{"compound": "Fe6AlSi5(001) slab", "space_group": "Immm", "system": "film thickness 17.5 Å", "method": "GGA-PBEsol", "mean distance to the nearest neighbour [Å]": 2.361, "distance between the film's outermost nuclei [Å]": 15.78, "shortest distance between two atoms [Å]": 2.342}
{"compound": "MoSSe", "space_group": "Pnnm", "system": "free-standing 2D crystal, 1 monolayer", "method": "HSE06+D3", "mean distance to the nearest neighbour [Å]": 2.422, "height between the outermost atoms [Å]": 3.405, "lattice constant a [Å]": 3.201, "lattice constant b [Å]": 5.533}
{"compound": "CaLaS2", "system": "film, in (110) orientation,, ~12 Å slab cut parallel to {100} of the cubic parent structure, with Sr occupying the outermost Ca sites", "method": "GGA-PBEsol", "mean distance to the nearest neighbour [Å]": 2.817, "height between the outermost atoms [Å]": 8.872, "distance from a replaced site to the nearest atom of the rest of the film [Å]": 2.864}
{"compound": "Co3Cu4(110) slab", "space_group": "Imm2", "system": "film thickness 10.1 Å", "method": "r²SCAN", "mean distance to the nearest neighbour [Å]": 2.439, "distance between the film's outermost nuclei [Å]": 8.265, "shortest distance between two atoms [Å]": 2.369}
{"compound": "Ti2PdCu2Zn2(10-11) slab", "space_group": "R-3m", "system": "film thickness 10.8 Å", "method": "GGA-PBEsol", "mean distance to the nearest neighbour [Å]": 2.474, "distance between the film's outermost nuclei [Å]": 9.794, "shortest distance between two atoms [Å]": 2.421}
{"compound": "Ti2ZnGe3(010) slab", "space_group": "Amm2", "system": "film thickness 9.1 Å", "method": "r²SCAN", "mean distance to the nearest neighbour [Å]": 2.580, "distance between the film's outermost nuclei [Å]": 7.637, "shortest distance between two atoms [Å]": 2.537}
{"compound": "Ti7Cr6", "space_group": "R-3m", "system": "(10-11) surface, 4.1 Å film", "method": "r²SCAN", "mean distance to the nearest neighbour [Å]": 2.342, "distance between the film's outermost nuclei [Å]": 3.585, "shortest distance between two atoms [Å]": 2.059}
{"compound": "RuTlOCl4", "space_group": "C2/m", "system": "free-standing 2D crystal, 1 monolayer", "method": "r²SCAN+rVV10", "mean distance to the nearest neighbour [Å]": 2.305, "height between the outermost atoms [Å]": 3.268, "lattice constant a [Å]": 3.659, "lattice constant b [Å]": 7.044}
{"compound": "PaO2", "space_group": "Fm-3m", "system": "(110) surface, 9.5 Å film", "method": "r²SCAN", "mean distance to the nearest neighbour [Å]": 2.280, "distance between the film's outermost nuclei [Å]": 7.610, "shortest distance between two atoms [Å]": 2.211}
{"compound": "Cu2SnS3", "system": "film, in (010) orientation,, ca. 11 Å thick, in the ordered crystal's own setting, outermost S sites occupied by O", "method": "GGA-PBEsol", "mean distance to the nearest neighbour [Å]": 2.129, "height between the outermost atoms [Å]": 8.569, "distance from a replaced site to the nearest atom of the rest of the film [Å]": 1.991}
{"compound": "ScPtNiGa(10-10) slab", "space_group": "P6_3mc", "system": "film thickness 10.8 Å", "method": "r²SCAN", "mean distance to the nearest neighbour [Å]": 2.512, "distance between the film's outermost nuclei [Å]": 9.407, "shortest distance between two atoms [Å]": 2.382}
{"compound": "CoPt4(110) slab", "space_group": "I4/m", "system": "film thickness 4.3 Å", "method": "GGA-PBEsol", "mean distance to the nearest neighbour [Å]": 2.566, "distance between the film's outermost nuclei [Å]": 3.001, "shortest distance between two atoms [Å]": 2.540}
{"compound": "FeN2(010) slab", "space_group": "Pnnm", "system": "film thickness 9.1 Å", "method": "r²SCAN", "mean distance to the nearest neighbour [Å]": 1.464, "distance between the film's outermost nuclei [Å]": 7.560, "shortest distance between two atoms [Å]": 1.236}
{"compound": "Ga2GeSe(110) slab", "space_group": "I-42d", "system": "film thickness 10.1 Å", "method": "HSE", "mean distance to the nearest neighbour [Å]": 2.460, "distance between the film's outermost nuclei [Å]": 9.061, "shortest distance between two atoms [Å]": 2.419}
{"compound": "Ca2HgSn(110) slab", "space_group": "Fm-3m", "system": "film thickness 16.0 Å", "method": "r²SCAN", "mean distance to the nearest neighbour [Å]": 3.259, "distance between the film's outermost nuclei [Å]": 13.53, "shortest distance between two atoms [Å]": 3.198}
{"compound": "La4Y4Sc(001) slab", "space_group": "I4/mmm", "system": "film thickness 10.1 Å", "method": "r²SCAN", "mean distance to the nearest neighbour [Å]": 3.424, "distance between the film's outermost nuclei [Å]": 7.682, "shortest distance between two atoms [Å]": 3.302}
{"compound": "Cu2Si(10-10) slab", "space_group": "P-62m", "system": "film thickness 9.9 Å", "method": "r²SCAN", "mean distance to the nearest neighbour [Å]": 2.424, "distance between the film's outermost nuclei [Å]": 8.213, "shortest distance between two atoms [Å]": 2.331}
{"compound": "KZnSb(11-20) slab", "space_group": "P-6m2", "system": "film thickness 4.5 Å", "method": "HSE", "mean distance to the nearest neighbour [Å]": 2.788, "distance between the film's outermost nuclei [Å]": 2.917, "shortest distance between two atoms [Å]": 2.499}
{"compound": "Ag2MnCr2S6(110) slab", "space_group": "C2/m", "system": "film thickness 10.1 Å", "method": "HSE", "mean distance to the nearest neighbour [Å]": 2.350, "distance between the film's outermost nuclei [Å]": 8.590, "shortest distance between two atoms [Å]": 2.282}
{"compound": "Ir2PdNi(11-20) slab", "space_group": "R-3m", "system": "film thickness 5.4 Å", "method": "r²SCAN", "mean distance to the nearest neighbour [Å]": 2.498, "distance between the film's outermost nuclei [Å]": 4.283, "shortest distance between two atoms [Å]": 2.444}
{"compound": "Sc4Pd2Ag(0001) slab", "space_group": "R-3m", "system": "film thickness 22.2 Å", "method": "r²SCAN", "mean distance to the nearest neighbour [Å]": 2.795, "distance between the film's outermost nuclei [Å]": 20.63, "shortest distance between two atoms [Å]": 2.753}
{"compound": "Sc6MnGa5", "space_group": "Immm", "system": "(001) surface, 6.9 Å film", "method": "r²SCAN", "mean distance to the nearest neighbour [Å]": 2.837, "distance between the film's outermost nuclei [Å]": 4.720, "shortest distance between two atoms [Å]": 2.818}
{"compound": "Ca2Mg3Ir(10-10) slab", "space_group": "P6_3/mmc", "system": "film thickness 5.1 Å", "method": "r²SCAN", "mean distance to the nearest neighbour [Å]": 2.944, "distance between the film's outermost nuclei [Å]": 3.253, "shortest distance between two atoms [Å]": 2.769}
{"compound": "BaMoF6", "system": "(11-20) film, about 11 Å thick (on the ordered crystal's own axes), with Br for the outermost F", "method": "GGA-PBEsol", "mean distance to the nearest neighbour [Å]": 2.135, "height between the outermost atoms [Å]": 11.94, "distance from a replaced site to the nearest atom of the rest of the film [Å]": 2.471}